[HSE06 hybrid DFT] BiTeI, Si dopant on a Bi site in a sheet, with 14.3% silicon and +0.75% equibiaxial strain in the sheet plane: calculated gap between filled and empty levels = 0.919 eV, net spin moment of the cell = 1 μB, largest spin moment on one atom = 0.208 μB
[HSE06+D3(BJ)] ordered ZnS0.75Se0.25 in Amm2: calculated widest gap near the Fermi level = 2.970 eV, calculated gap between filled and empty levels = 2.970 eV
[DFT (PBEsol)] ordered W0.5Mo0.5Te1.5S0.5, two-dimensional structure (remark: doubtful): ionization energy = 4.67 eV
[DFT (PBEsol)] IrCu7 in P4/mmm, neutral Ir vacancy, 32-atom cell, Cu-rich: defect formation energy = 1.29 eV